Calculated properties

[optB86b-vdW] MgBe2SeS2 (Cc): energy relative to the composition-weighted average of MgBe2Se3 and MgBe2S3 in their Cc forms = 3.742 meV per atom